Within HISS, the Ti–vacancy complex (Ti(Si)–Va(N)) in β-Si3N4 (N site type: 3 × Si at mean 1.74 Å, spin polarization 1 μB at q = -2 and 2 μB at q = -3) (remark: the spin is unsure; such barriers missed their lab check, and real ones can be far lower) is found to have a classical activation energy for electron capture at charge -2, from the CC diagram of 0.01 eV and a Marcus activation energy for electron capture by the defect in charge state -2 of 0.01 eV.
Within DFT-HSE06, the N interstitial in c-In2O3 (total spin moment of 1 μB in the +4 charge state and 0 μB in the +3 charge state, with a metastable structure in the +3 charge state) (remark: the same atoms are lower as another defect; the host also self-traps holes; such barriers missed their lab check, and real ones can be far lower) is found to have a classical hole capture barrier at charge +3 from the configuration coordinate diagram of 0.26 eV.
The Fe–F complex (Fe(Ga)–F(i)) in Ga1 N1 (total spin moment of 3 μB in the +1 charge state and 4 μB in the 0 charge state, with a metastable structure in the +1 charge state) was studied in DD-r2SCAN (remark: the same atoms are lower as another defect; the pair isn't bound at some charges; from an extrapolated curve; such barriers missed their lab check, and real ones can be far lower), where its classical hole capture barrier at charge 0 from the configuration coordinate diagram equals 0.02 eV and its hole capture barrier from Marcus theory (initial charge state 0) equals 0.04 eV.
Within DD-r2SCAN, Ni substituting for Zr in m-ZrO2 (M_tot = 1 μ_B at q = -1, M_tot = 2 μ_B at q = -2) (remark: such barriers missed their lab check, and real ones can be far lower) is found to have a classical activation energy for electron capture at charge -1, from the CC diagram of 1.91 eV and a Marcus activation energy for electron capture by the defect in charge state -1 of 2.47 eV.
Within HISS, Mo on Al's site in wurtzite AlN (P63mc) (net spin 3 μB at charge 0 and 4 μB at charge -1, in a metastable form at charge 0) (remark: such barriers missed their lab check, and real ones can be far lower) is found to have a classical activation energy for electron capture at charge 0, from the CC diagram of 0.46 eV and a Marcus activation energy for electron capture by the defect in charge state 0 of 0.37 eV.
The Al–B complex (Al(Si)–B(Si)) in Si (M_tot = 1 μ_B at q = -1, M_tot = 0 μ_B at q = -2) was studied in HISS (remark: the pair isn't bound at some charges; from an extrapolated curve; such barriers missed their lab check, and real ones can be far lower), where its classical hole capture barrier at charge -2 from the configuration coordinate diagram equals 0.51 eV.
Within DFT-r2SCAN, vanadium substituting for Si complexed with a vacant Si site in 4H-SiC (hexagonal and quasi-cubic Si sites, net spin 0 μB at charge +1 and 1 μB at charge 0, metastable configuration at charge +1) (remark: the same atoms are lower as another defect; the spin is unsure; may be a broken-symmetry spin state; one charge would lose its carrier to a band; such barriers missed their lab check, and real ones can be far lower) is found to have a classical hole capture barrier at charge 0 from the configuration coordinate diagram of 0.12 eV and a hole capture barrier from Marcus theory (initial charge state 0) of 0.11 eV.
Within DD-r2SCAN, Bi on Si's site in Si2N2O (Cmc21) (net spin 1 μB at charge 0 and 0 μB at charge -1) (remark: from an extrapolated curve; such barriers missed their lab check, and real ones can be far lower) is found to have a classical hole capture barrier at charge -1 from the configuration coordinate diagram of 1.85 eV.
Ni substituting for Ga in Ga1 P1 (M_tot = 3 μ_B at q = 0, M_tot = 2 μ_B at q = -1) was studied in DD-r2SCAN (remark: from an extrapolated curve; such barriers missed their lab check, and real ones can be far lower), where its classical hole capture barrier at charge -1 from the configuration coordinate diagram equals 0.20 eV.
Within DD-r2SCAN, Pb substituting for Zn in zinc-blende ZnS (M_tot = 0 μ_B at q = +2, M_tot = 1 μ_B at q = +1) (remark: from an extrapolated curve; such barriers missed their lab check, and real ones can be far lower) is found to have a classical activation energy for electron capture at charge +2, from the CC diagram of 2.36 eV.
Within HISS, the Y–H complex (Y(Hf)–H(i)) in monoclinic HfO2 (P2_1/c) (M_tot = 1 μ_B at q = +1, M_tot = 0 μ_B at q = 0) (remark: the host also self-traps holes; from an extrapolated curve; such barriers missed their lab check, and real ones can be far lower) is found to have a classical hole capture barrier at charge 0 from the configuration coordinate diagram of 0.06 eV and a hole capture barrier from Marcus theory (initial charge state 0) of 0.07 eV.
Within DFT-HSE06, S substituting for O in monoclinic Ga2O3 (O site type: 3 × Ga at mean 1.91 Å, spin polarization 1 μB at q = +1 and 0 μB at q = 0) (remark: one charge is never the lowest (negative U); the host also self-traps holes; such barriers missed their lab check, and real ones can be far lower) is found to have a classical hole capture barrier at charge 0 from the configuration coordinate diagram of 0.01 eV and a hole capture barrier from Marcus theory (initial charge state 0) of 0.00 eV.